{"formula": "zinc blende SnGe", "case": "(110) surface, hydrogen-terminated film, 6.6 Å thick", "xc": "GGA-PBE", "conduction band minimum below the vacuum level [eV]": 3.82}
{"formula": "Ag₂HgSiTe₄", "sg": "I4̄2m, tetragonal", "case": "(100) surface, slab thickness = 6.3 Å", "xc": "GGA-PBEsol", "conduction band minimum below the vacuum level [eV]": 4.13}
{"formula": "YSc₂InN₄", "sg": "I4/mmm, tetragonal", "case": "(100) surface, slab thickness = 11.6 Å", "xc": "RPBE", "conduction band minimum below the vacuum level [eV]": 2.38}
{"formula": "In₃AlGa₂N₆", "sg": "P31m, trigonal", "case": "(101̄0) surface, slab thickness = 5.1 Å", "xc": "GGA-PBE", "conduction band minimum below the vacuum level [eV]": 4.62}
{"formula": "Si3Ge2Sn", "sg": "P3m1", "case": "(11-20) surface, 4.0 Å film, hydrogen-capped", "xc": "GGA-PBEsol", "conduction band minimum below the vacuum level [eV]": 3.00}
{"formula": "1T-HfSe₂", "sg": "P3̄m1, trigonal", "case": "two-dimensional structure, 1 monolayer", "xc": "r²SCAN", "conduction band minimum below the vacuum level [eV]": 4.95}
{"formula": "Cd₂Hg₂ZnTe₅", "sg": "R3m, rhombohedral", "case": "(112̄0) surface, slab thickness = 4.6 Å", "xc": "DFT-LDA", "conduction band minimum below the vacuum level [eV]": 3.71}
{"formula": "NiTiCl₆", "sg": "R3, rhombohedral", "case": "two-dimensional structure, 1 monolayer", "xc": "rev-vdW-DF2", "conduction band minimum below the vacuum level [eV]": 5.81}
{"formula": "NaNO₂", "sg": "Imm2, orthorhombic", "case": "(100) surface, slab thickness = 7.1 Å", "xc": "LAK", "conduction band minimum below the vacuum level [eV]": 3.01}
{"formula": "BAs", "sg": "P3m1", "case": "sheet, 1 layer", "xc": "DFT-LDA", "conduction band minimum below the vacuum level [eV]": 4.27}
{"formula": "Sb2SeTe2", "sg": "Pm", "case": "sheet, 3 layers", "xc": "HSE06@PBE", "remark": "doubtful", "conduction band minimum below the vacuum level [eV]": 4.57}
{"formula": "Mg₅ZnO₆", "sg": "C2/m, monoclinic", "case": "(100) surface, slab thickness = 12.8 Å", "xc": "GGA-PBE", "conduction band minimum below the vacuum level [eV]": 1.99}
{"formula": "Si3GeSn2", "sg": "Imm2", "case": "(100) surface, 6.2 Å film, hydrogen-capped", "xc": "HSE06@PBE", "conduction band minimum below the vacuum level [eV]": 3.28}
{"formula": "Al₂SeS", "sg": "Pmn2₁, orthorhombic", "case": "(100) surface, slab thickness = 7.5 Å", "xc": "GGA-PBE", "conduction band minimum below the vacuum level [eV]": 4.41}
{"formula": "Y₂CH₂", "sg": "P3̄m1, trigonal", "case": "(112̄0) surface, slab thickness = 3.6 Å", "xc": "revPBE", "conduction band minimum below the vacuum level [eV]": 1.48}
{"formula": "BaGeO3", "sg": "P212121", "case": "(001) surface, 19.3 Å film", "xc": "PBE0@PBE", "remark": "doubtful: the k-mesh, or the interpolation on it, may be too coarse", "conduction band minimum below the vacuum level [eV]": 0.97}
{"formula": "CdHgSe₂", "sg": "P3m1, trigonal", "case": "(112̄0) surface, slab thickness = 4.4 Å", "xc": "GGA-PBE", "conduction band minimum below the vacuum level [eV]": 3.99}
{"formula": "AgBiAsI", "sg": "P3m1, trigonal", "case": "(112̄0) surface, slab thickness = 8.5 Å", "xc": "WC", "conduction band minimum below the vacuum level [eV]": 4.62}
{"formula": "Ru₂GaBi", "sg": "P2₁, monoclinic", "case": "(001) surface, slab thickness = 5.1 Å", "xc": "r²SCAN", "conduction band minimum below the vacuum level [eV]": 4.10}
{"formula": "zinc blende AlAs", "case": "(110) surface, slab thickness = 6.0 Å", "xc": "HSE", "conduction band minimum below the vacuum level [eV]": 4.95, "measured": "AlAs (F-43m): electron affinity = 3.5 eV (300 K)"}
{"formula": "anti-PbCl2-type Cs₂Se", "case": "(001) surface, slab thickness = 21.4 Å", "xc": "r²SCAN", "conduction band minimum below the vacuum level [eV]": 0.80}
{"formula": "GeSb₂Se₂Te₂", "case": "two-dimensional structure", "xc": "GGA-PBEsol", "remark": "doubtful", "conduction band minimum below the vacuum level [eV]": 5.42}
{"formula": "LuF₃", "sg": "P3̄m1, trigonal", "case": "(112̄0) surface, slab thickness = 3.9 Å", "xc": "PW91", "conduction band minimum below the vacuum level [eV]": 2.01}
{"formula": "MnReS₄", "sg": "P1̄, triclinic", "case": "two-dimensional structure, 1 monolayer", "xc": "PBE+D3(BJ)", "conduction band minimum below the vacuum level [eV]": 4.75}